Computed values

| compound | case | theory | remark | impurity segregation energy with respect to a substitutional lattice site in bulk IrAl (negative if bound) [eV] |
|---|---|---|---|---|
| Al-substituting Co at the [001] symmetric tilt Σ5 (310) grain boundary in CsCl-type IrAl | substituting on the most open Al site, one solute atom per 0.85 nm² | r2SCAN meta-GGA | not checked against measurements | 0.22 |